{"formula": "Ru(cyclo[C(CHCH3)CHCHCHCHCH])(chd)* → Ru(chd)* + cyclo[C(CHCH3)CHCHCHCHCH]* on Ru(0001)", "case": "chd: 1,3-cyclohexadiene", "xc": "harmonic transition-state theory on RPBE//rev-vdW-DF2", "remark": "an adsorbate's ring lies on the surface, and has nearly left its metal; the barrier may be too low, as DFT didn't follow the whole path", "log10 of the forward rate constant in s⁻¹ at 200 °C": 8.6, "log10 of the forward rate constant in s⁻¹ at 300 °C": 9.3, "log10 of the forward rate constant in s⁻¹ at 400 °C": 9.8}
{"formula": "the reaction CH2CH2I* → CH2CHI* + H* on Pt(111)", "xc": "harmonic transition-state theory on rev-vdW-DF2", "remark": "this method missed its lab check on barriers", "log10 of the forward rate constant in s⁻¹ at 200 °C": 4.0, "log10 of the forward rate constant in s⁻¹ at 300 °C": 5.5, "log10 of the forward rate constant in s⁻¹ at 400 °C": 6.6, "base-10 logarithm of the per-site reverse rate constant in s⁻¹ at 300 °C and unit coverages": 2.4}
{"formula": "the reaction Ti(C6H6)2* → Ti(cyclo[CCHCHCHCHCH])(C6H6)* + H* on Si-terminated C54-TiSi2(111) precovered with 5.5 I per nm²", "case": "1.82 nm² cell", "xc": "harmonic transition-state theory on RPBE//rev-vdW-DF2", "remark": "the barrier may be too low, as DFT didn't follow the whole path; may be too fast, as any rise to the separated fragments isn't counted; the reactant is unbound in this method, so this means little", "log10 of the forward rate constant in s⁻¹ at 200 °C": -4.7, "log10 of the forward rate constant in s⁻¹ at 300 °C": -1.8, "log10 of the forward rate constant in s⁻¹ at 400 °C": 0.3}
{"formula": "reaction Hf(CH3O)(MeCp)2(CH2)* → Hf(CH3O)(MeCp)2* + CH2* on Si-terminated HfSi(210) (axes b < c < a)", "xc": "harmonic transition-state theory on RPBE//rev-vdW-DF2", "log10 of the forward rate constant in s⁻¹ at 200 °C": 2.0, "log10 of the forward rate constant in s⁻¹ at 300 °C": 4.0, "log10 of the forward rate constant in s⁻¹ at 400 °C": 5.4, "base-10 logarithm of the per-site reverse rate constant in s⁻¹ at 300 °C and unit coverages": 2.9}
{"formula": "dissociation of adsorbed cyclo[CH2CH2CH2CH2CH2CH2] into cyclo[CH2CH2CH2CH2CH2CH]* and H* on Rh(100)", "xc": "harmonic transition-state theory on optB88-vdW//rev-vdW-DF2", "remark": "the same calculation in rev-vdW-DF2 missed its lab check on barriers", "log10 of the forward rate constant in s⁻¹ at 200 °C": 7.7, "log10 of the forward rate constant in s⁻¹ at 300 °C": 8.6, "log10 of the forward rate constant in s⁻¹ at 400 °C": 9.1, "base-10 logarithm of the per-site reverse rate constant in s⁻¹ at 300 °C and unit coverages": 8.0, "log10 γ at 300 °C, γ = reaction probability per gas-surface collision": -0.1}
{"formula": "reaction Mo(C6H6)2* + O* → Mo(C6H6)* + cyclo[CH(O)CHCHCHCHCH]* on Mo(321)", "xc": "harmonic transition-state theory on r2SCAN+rVV10//rev-vdW-DF2", "remark": "the same calculation in rev-vdW-DF2 missed its lab check on barriers; an adsorbate's ring lies on the surface, and has nearly left its metal; the barrier may be far too high, as the path may not begin at the reactant's lowest pose; only an estimate, as no saddle converged", "log₁₀(k_1/s⁻¹), forward step, per site with θ = 1 for each adsorbed reactant, T = 200 °C": -14.8, "log₁₀(k_1/s⁻¹), forward step, per site with θ = 1 for each adsorbed reactant, T = 300 °C": -9.9, "log₁₀(k_1/s⁻¹), forward step, per site with θ = 1 for each adsorbed reactant, T = 400 °C": -6.4}
{"formula": "adsorbed SiH3CH3 splitting into adsorbed CH3 and adsorbed SiH3 on the Si-terminated (10-12) facet of TaSi2, precovered with 3.9 N(CH3)2 nm⁻²", "case": "1.53 nm² surface supercell", "xc": "harmonic transition-state theory on optB88-vdW//rev-vdW-DF2", "remark": "the same calculation in rev-vdW-DF2 missed its lab check on clean surfaces' barriers; an adsorbed state may be short-lived; the layer rearranges into a higher form than its reference, and a lower one may exist; only an estimate, as no saddle converged", "log10 of the forward rate constant in s⁻¹ at 200 °C": -17.0, "log10 of the forward rate constant in s⁻¹ at 300 °C": -12.3, "log10 of the forward rate constant in s⁻¹ at 400 °C": -8.9}
{"formula": "Al(Me-amd)(C2H5)2(ads) → Al(C2H5)2(ads) + Me-amd(ads) on RuAl(110) (Al/Ru-terminated)", "case": "Me-amd: N,N'-dimethylacetamidinate", "xc": "harmonic transition-state theory on RPBE//rev-vdW-DF2", "remark": "the reactant is unbound in this method, so this means little", "log10 of the forward rate constant in s⁻¹ at 200 °C": 12.0, "log10 of the forward rate constant in s⁻¹ at 300 °C": 12.2, "log10 of the forward rate constant in s⁻¹ at 400 °C": 12.3}
{"formula": "reaction Hf(CH3O)(MeCp)* → Hf(MeCp)* + CH3O* on Hf/N-terminated HfN(100)", "xc": "harmonic transition-state theory on RPBE//rev-vdW-DF2", "log10 of the forward rate constant in s⁻¹ at 200 °C": -1.6, "log10 of the forward rate constant in s⁻¹ at 300 °C": 0.9, "log10 of the forward rate constant in s⁻¹ at 400 °C": 2.7, "base-10 logarithm of the per-site reverse rate constant in s⁻¹ at 300 °C and unit coverages": 3.2}
{"formula": "the reaction SiH3Cl* → SiH2Cl* + H* on Ni/Si-terminated NiSi(111) precovered with 1.9 (Cp) per nm²", "case": "1.54 nm² cell", "xc": "harmonic transition-state theory on rev-vdW-DF2", "remark": "this method missed its lab check on clean surfaces' barriers; an adsorbed state may be short-lived; the surface itself rearranges", "log10 of the forward rate constant in s⁻¹ at 200 °C": 9.9, "log10 of the forward rate constant in s⁻¹ at 300 °C": 10.3, "log10 of the forward rate constant in s⁻¹ at 400 °C": 10.6}
{"formula": "H2* → 2 H* on Cl-precovered Ir(111) (7.8 Cl/nm²)", "case": "1.03 nm² surface supercell", "xc": "harmonic transition-state theory on optB88-vdW//rev-vdW-DF2", "remark": "the same calculation in rev-vdW-DF2 missed its lab check on clean surfaces' barriers; the search may have missed a lower arrangement of the layer; no saddle was found on the path", "log10 of the forward rate constant in s⁻¹ at 200 °C": 11.4, "log10 of the forward rate constant in s⁻¹ at 300 °C": 11.8, "log10 of the forward rate constant in s⁻¹ at 400 °C": 12.0, "base-10 logarithm of the per-site reverse rate constant in s⁻¹ at 300 °C and unit coverages": 10.4, "log10 of the reactive sticking probability at 300 °C, assuming no blocking by the layer": -2.5}
{"formula": "Al(CH3CH(CH2)CH3)I* -> Al(CH3CH(CH2)CH3)* + I* on D023-ZrAl3(110), Al terminated", "xc": "harmonic transition-state theory on r2SCAN+rVV10//rev-vdW-DF2", "remark": "the same calculation in rev-vdW-DF2 missed its lab check on barriers", "log10 of the forward rate constant in s⁻¹ at 200 °C": 12.1, "log10 of the forward rate constant in s⁻¹ at 300 °C": 12.1, "log10 of the forward rate constant in s⁻¹ at 400 °C": 12.2, "base-10 logarithm of the per-site reverse rate constant in s⁻¹ at 300 °C and unit coverages": 11.6}
{"formula": "reaction HF* → F* + H* on Si-terminated IrSi(011) (axes b < a < c) precovered with 10.2 F per nm²", "case": "1.57 nm² surface supercell", "xc": "harmonic transition-state theory on optB88-vdW//rev-vdW-DF2", "remark": "the same calculation in rev-vdW-DF2 missed its lab check on clean surfaces' barriers; the surface itself rearranges; the layer rearranges into a lower form than its reference; an adsorbed state may be short-lived; the layer has a lower arrangement that the search missed; counts from the reactant's rearranged layer; the search may have missed a lower arrangement of the layer; may include a further rebuilding of the surface", "log10 of the forward rate constant in s⁻¹ at 200 °C": 4.5, "log10 of the forward rate constant in s⁻¹ at 300 °C": 5.8, "log10 of the forward rate constant in s⁻¹ at 400 °C": 6.7}
{"formula": "SiF2N(CH3)2(ads) → N(CH3)2(ads) + SiF2(ads) on mixed-terminated (Co/Si) CoSi2(110)", "xc": "harmonic transition-state theory on r2SCAN+rVV10//rev-vdW-DF2", "remark": "the same calculation in rev-vdW-DF2 missed its lab check on barriers; the saddle has no imaginary mode on a rigid slab", "log10 of the forward rate constant in s⁻¹ at 200 °C": 5.1, "log10 of the forward rate constant in s⁻¹ at 300 °C": 6.5, "log10 of the forward rate constant in s⁻¹ at 400 °C": 7.6, "base-10 logarithm of the per-site reverse rate constant in s⁻¹ at 300 °C and unit coverages": 6.7}
{"formula": "the reaction Cu(C2H5)* + H* → Cu* + C2H6* on Al/Cu-terminated η2-CuAl(001) (axes b < c < a)", "xc": "harmonic transition-state theory on r2SCAN+rVV10//rev-vdW-DF2", "remark": "the same calculation in rev-vdW-DF2 missed its lab check on barriers; a lower minimum lies just before the saddle", "log₁₀(k_1/s⁻¹), forward step, per site with θ = 1 for each adsorbed reactant, T = 200 °C": 1.9, "log₁₀(k_1/s⁻¹), forward step, per site with θ = 1 for each adsorbed reactant, T = 300 °C": 3.9, "log₁₀(k_1/s⁻¹), forward step, per site with θ = 1 for each adsorbed reactant, T = 400 °C": 5.4}
{"formula": "reaction Al(N(CH3)2)(hfac)* → Al(N(CH3)2)* + hfac* on Al/Cu-terminated θ-CuAl2(101)", "case": "hfac: hexafluoroacetylacetonate", "xc": "harmonic transition-state theory on RPBE//rev-vdW-DF2", "remark": "the surface itself rearranges; a much lower path may exist; DFT didn't follow the whole path", "log10 of the forward rate constant in s⁻¹ at 200 °C": -2.3, "log10 of the forward rate constant in s⁻¹ at 300 °C": 0.4, "log10 of the forward rate constant in s⁻¹ at 400 °C": 2.4, "base-10 logarithm of the per-site reverse rate constant in s⁻¹ at 300 °C and unit coverages": 13.1}
{"formula": "AlH(CH3)2* → Al(CH3)2* + H* on Al3Ti(110), Al-terminated, 3.6 N(CH3)2 nm⁻² precoverage", "case": "1.4 nm² surface supercell", "xc": "harmonic transition-state theory on rev-vdW-DF2", "remark": "this method missed its lab check on clean surfaces' barriers; the layer rearranges into a higher form than its reference, and a lower one may exist; an adsorbed state may be short-lived; it may split as it lands; only an estimate, as no saddle converged", "log10 of the forward rate constant in s⁻¹ at 200 °C": 12.2, "log10 of the forward rate constant in s⁻¹ at 300 °C": 12.2, "log10 of the forward rate constant in s⁻¹ at 400 °C": 12.2}
{"formula": "the reaction CH4* → CH3* + H* on Si-terminated NbSi2(10-12) precovered with 7.8 CH3 per nm²", "case": "1.53 nm² cell", "xc": "harmonic transition-state theory on optB88-vdW//rev-vdW-DF2", "remark": "the same calculation in rev-vdW-DF2 missed its lab check on clean surfaces' barriers; the surface itself rearranges; may include a further rebuilding of the surface", "log10 of the forward rate constant in s⁻¹ at 200 °C": -2.7, "log10 of the forward rate constant in s⁻¹ at 300 °C": -0.5, "log10 of the forward rate constant in s⁻¹ at 400 °C": 1.0, "log10 of the reactive sticking probability at 300 °C, assuming no blocking by the layer": -11.8}
{"formula": "reaction Mo(N(CH3)2)* → Mo(CH3NCH2)* + H* on Mo/Si-terminated tetragonal MoSi2(110)", "xc": "harmonic transition-state theory on RPBE//rev-vdW-DF2", "remark": "the barrier may be too low, as DFT didn't follow the whole path", "log10 of the forward rate constant in s⁻¹ at 200 °C": 5.7, "log10 of the forward rate constant in s⁻¹ at 300 °C": 6.9, "log10 of the forward rate constant in s⁻¹ at 400 °C": 7.8, "base-10 logarithm of the per-site reverse rate constant in s⁻¹ at 300 °C and unit coverages": 13.1}
{"formula": "SiHF2(ads) → SiHF(ads) + F(ads) on Si-terminated Mo5Si3(110)", "xc": "harmonic transition-state theory on RPBE//rev-vdW-DF2", "log10 of the forward rate constant in s⁻¹ at 200 °C": 1.5, "log10 of the forward rate constant in s⁻¹ at 300 °C": 3.5, "log10 of the forward rate constant in s⁻¹ at 400 °C": 4.9, "base-10 logarithm of the per-site reverse rate constant in s⁻¹ at 300 °C and unit coverages": 8.4}